Within r²SCAN, HoCo3B2 [P6/mmm] is found to have an interband ε2 (0.5 eV) of 52, an interband ε2 (0.75 eV) of 39, an interband ε2 (1 eV) of 31, an interband ε2 (1.25 eV) of 31, an interband ε2 (1.5 eV) of 28 and an interband ε2 (2 eV) of 20.
Within r²SCAN, Mn3Pt [P6_3/mmc] is found to have a states at Fermi level with spin-orbit coupling of 0.49 per eV per atom and a cohesive energy with spin-orbit coupling of 4.16 eV/atom.
Within r²SCAN, Au3MgPd4 [I4/mmm] is found to have a plasma frequency of 4.82 eV, a rms Fermi velocity of 6.32 ×10⁵ m/s, a resistivity times mean free path of 15.3 ×10⁻¹⁶ Ω m², a lowest plasma frequency of 4.58 eV, a highest plasma frequency of 4.93 eV and a resistivity times mean free path along best axis of 14.0 ×10⁻¹⁶ Ω m².
Br2H4NRb [I4_1/amd] was studied in HSE06, where its computed band gap equals 5.27 eV.
CePdCd [P-62m] was studied in r²SCAN, where its energy of formation equals -0.66 eV per atom.
Within r2SCAN+rVV10, K2BrCl [R-3m] is found to have a distance to the next valence band of 0.00 eV.
CaCuMg3 [Cmmm] was studied in r²SCAN, where its quadrupole coupling size (Cu) equals 6.65 MHz and its highest NQR line (Cu) equals 3.75 MHz.
Within r2SCAN+rVV10, F10MgTe2 [Ibam] is found to have a volume of 13.5 Å³ per atom.
Within r2SCAN+U+rVV10, CeCl8Co2 [C2/c] is found to have a net moment of 0.00 μB per atom.
Within HSE06, CeIrSb [Pnma] is found to have a computed band gap of 0.00 eV.
Within r²SCAN, Ba4GeN4 [P-1] is found to have a bulk over shear modulus of 2.80, a longitudinal sound speed of 3.73 km/s, a transverse sound speed of 1.83 km/s, a mean sound speed of 2.06 km/s, a Debye temperature of 223 K and a minimum lattice thermal conductivity of 0.54 W/(m K).
Within r2SCAN + SOC, HgMgSe2 [R3m] is found to have a valence split off energy of 0.28 eV, a valence spin splitting of 2 meV, a conduction spin splitting of 0.00 meV and a conduction spin splitting coefficient α of 0.20 eV Å.
BaCaPd10 [Pmmm] was studied in r²SCAN, where its states at the Fermi level per eV per atom of its element (Ba 5d) equals 0.20, its states at the Fermi level per eV per atom of its element (Ca 3d) equals 0.14 and its states at the Fermi level per eV per atom of its element (Pd 4d) equals 0.92.
Within r²SCAN, Mg2Pd3Sb3Ta [Cc] is found to have an electron mass (at 7° from the normal to the ab plane) of 0.54 m_e, an electron mass (at 7° from a) of 0.76 m_e and an electron mass (along b) of 0.80 m_e.
Ti3PN [Cmcm] was studied in r²SCAN, where its states at the Fermi level per eV per atom of its element (Ti 3d) equals 0.61, its states at the Fermi level per eV per atom of its element (P 3p) equals 0.067 and its states at the Fermi level per eV per atom of its element (N 2p) equals 0.057.
Within r²SCAN, Ag2SSe [Cm] is found to have a daylight through a 10 nm film of 45 %, a width of hyperbolic range of 0.23 eV and a mean interband ε2 from 800 to 2500 nm of 33.
Within r²SCAN, CaLa3Mg4 [Pmmm] is found to have a mean Bader basin volume (Ca) of 18.1 Å³, a mean Bader basin volume (La) of 33.4 Å³ and a mean Bader basin volume (Mg) of 33.6 Å³.
Within r2SCAN+U+rVV10, CuSiF6·4H2O [P2_1/c] is found to have an energy of formation of -1.83 eV per atom.
BaS3Sn2 [Pm] was studied in r2SCAN+rVV10, where its hole mass (at 3° from c) equals 0.39 m_e, its hole mass (along b) equals 0.48 m_e and its hole mass (at 3° from the normal to the bc plane) equals 1.2 m_e.
Within r²SCAN, Ba4ZnIn3 [P4/mmm] is found to have a field gradient Vzz (Zn) of 0.91 ×10²¹ V/m², a field gradient's asymmetry (Zn) of 0.00, a quadrupole coupling size (Zn) of 2.68 MHz and a highest NQR line (Zn) of 0.803 MHz.
Within r²SCAN, InNdPt4 [F-43m] (remark: metallic, and in good metals electrons carry most of the heat) is found to have a bulk over shear modulus of 3.18, a longitudinal sound speed of 3.96 km/s, a transverse sound speed of 1.86 km/s, a mean sound speed of 2.10 km/s, a Debye temperature of 235 K and a minimum lattice thermal conductivity of 0.61 W/(m K).
V2Ru3Ir3 [P-6m2] was studied in r²SCAN, where its interband ε2 (0.5 eV) equals 119, its interband ε2 (0.75 eV) equals 59, its interband ε2 (1 eV) equals 45, its interband ε2 (1.25 eV) equals 47, its interband ε2 (1.5 eV) equals 47 and its interband ε2 (2 eV) equals 47.
MoOSe9Ta4 [R3m] was studied in r2SCAN+rVV10, where its magnetisation equals 0.053 T and its spin polarisation at Fermi level equals 15 %.
BaRhSn [P2_13] was studied in r²SCAN, where its reflectance (450 nm) equals 43 %, its reflectance (550 nm) equals 50 %, its reflectance (633 nm) equals 52 % and its reflectance (650 nm) equals 52 %.
C2SbTi3 [P6_3/mmc] was studied in r²SCAN, where its mean Bader charge (Ti) equals 1.61 e, its mean Bader charge (C) equals -1.97 e and its mean Bader charge (Sb) equals -0.88 e.
Fr2RbPbF6 [Fm-3m] was studied in r²SCAN, where its mean electron mass equals 8.90 electron masses.
Within r²SCAN, Ag3Au3Mg10 [P-62m] is found to have a computed band gap with spin-orbit coupling of 0.00 eV.
Within r²SCAN, HfMg2N6Zr3 [C2/m] is found to have a permittivity at 633 nm (ε1) of 0.45 and a permittivity at 633 nm (ε2) of 1.2.
Br2F10Ge [P2_1/c] was studied in r2SCAN+rVV10, where its elastic constant (C11) equals 39.0 GPa, its elastic constant (C12) equals 17.1 GPa, its elastic constant (C13) equals 14.3 GPa, its elastic constant (C22) equals 23.3 GPa, its elastic constant (C23) equals 17.3 GPa and its elastic constant (C33) equals 30.8 GPa.
Within r²SCAN, AsBaPPd2 [I4/mmm] is found to have a resistivity times mean free path along worst axis of 47.8 ×10⁻¹⁶ Ω m².
Within r2SCAN+rVV10, AsAtCa2 [R-3m] is found to have a field gradient Vzz (Ca) of 1.65 ×10²¹ V/m², a field gradient's asymmetry (Ca) of 0.00, a quadrupole coupling size (Ca) of 1.63 MHz, a highest NQR line (Ca) of 0.350 MHz, a field gradient Vzz (As) of 2.90 ×10²¹ V/m² and a field gradient's asymmetry (As) of 0.00.
B4FeSc [Pbam] was studied in r²SCAN, where its absorption of a small sphere in water (400 to 700 nm) equals 13 μm²/μm³ and its absorption of a small sphere in water (700 to 1350 nm) equals 5.6 μm²/μm³.